crystal  space group  system  method  energy relative to the Cm order [meV/atom]
ordered GaSe0.25S0.75  C2/m  C2/m ordering, 44% unlike pairs  HSE06+D3  -1.465